DFT results

formula & symmetry & case & method & Bader charge of the F atom (defect charge +1) [e] & Bader charge of the F atom (defect charge -1) [e] \\
\hline
orthorhombic Sb$_2$Se$_3$ & Pnma & point defect $\mathrm{F_{i}}$ & r2SCAN+rVV10 & -0.76 & -0.81 \\